Calculated properties

crystal & symmetry & method & hole mass (in the ab plane) [m_e] & hole mass (along c) [m_e] \\
\hline
FrRb2Au3P2 & R-3m, No. 166 & r²SCAN+rVV10 & 0.84 & 0.64 \\